formula & system & theory & remark & result \\
\hline
otherwise clean Si(001)-(2×1) surface & reaction SiH2* → SiH* + H* (decomposition of an adsorbed fragment; the group's H moves to a surface Si atom that is bonded to its site) bridging neighbouring atoms of two dimers in one row (Si and Si), slab model with a 2.36 nm² lateral cell & r²SCAN+rVV10 & the reference surface relaxed to a lower form & d(H–Si) at the TS (bond formed) 1.74 angstrom; TS bond length of the Si–H bond that is cleaved 1.78 angstrom; lower bound on the magnitude of the imaginary frequency at the transition state 521 1/cm \\
bare TiN(100) & reaction C3H9Si* + H2 → C3H10Si + H* at a full inhibitor layer of chlorotrimethylsilane (bound by SiMe3Cl → SiC3H9* + Cl*; 2.2 per nm²), 1.78 nm² cell & r²SCAN+rVV10 & - & dTS(H–Si) of the bond formed in the reaction 1.87 angstrom; interatomic H–H distance at the TS for a bond that breaks 0.99 angstrom; dTS(C–Ti) of the bond cleaved in the reaction 2.81 angstrom; lower bound on ν_imag of the transition state 828 1/cm; zero-point energy correction to the transition-state energy relative to the separated reactants 0.05 eV \\
otherwise H-covered 4H-SiC(000-1) with bilayer steps & reaction C2H5* → H* + C2H4(g) (β-hydride elimination; the group's β H atom goes to the Si atom that bore the alkyl) at two neighbouring atoms of a step's edge (Si-C2H5 and Si-H), 2.62 nm² cell & r²SCAN+rVV10 & - & d(H–Si) at the TS (bond formed) 1.63 angstrom; TS bond length of the C–H bond that is cleaved 1.35 angstrom; transition-state interatomic distance of the Si–C bond broken in the reaction, smaller of two values 2.33 angstrom; TS bond length of the longer of the two Si–C bonds that are cleaved 2.33 angstrom; lower bound on the magnitude of the imaginary frequency at the transition state 713 1/cm \\
α-cristobalite SiO2(101) with 4.9 single silanols per nm² & reaction O-H* + Si2Cl6 → O-SiCl3* + SiHCl3 (first ligand exchange; SiCl3 = trichlorosilyl), 1.63 nm² cell & r²SCAN+rVV10 & - & TS bond length of the new H-Si bond 2.22 angstrom; TS bond length of the new Si-O bond 1.75 angstrom; TS bond length of the scissile O-H bond 1.04 angstrom; Si-Si distance at the transition state (a bond that the reaction breaks) 3.01 Å; transition-state ν_imag (lower bound) 298 1/cm \\
otherwise clean Si(001)-2×1 with one Ge atom occupying the closest equivalent top site that is not bonded to the site & reaction BH2* → BH* + H* (decomposition of an adsorbed fragment; the group's H moves to a surface Si atom that is three or more bonds from its site, and its B atom bonds to a surface Si atom that is two bonds from its site) at the two atoms of one dimer (Si-BH2 and Si-H), slab model with a 2.36 nm² lateral cell & r²SCAN+rVV10 & a bare dimer is flat rather than buckled in some state; a structure isn't fully relaxed; the surface rearranged as it relaxed & d(H–Si) at the TS (bond formed) 1.68 angstrom; d(B–Si) at the TS (bond formed) 3.66 angstrom; TS bond length of the B–H bond that is cleaved 1.85 angstrom; lower bound on the magnitude of the imaginary frequency at the transition state 1099 1/cm \\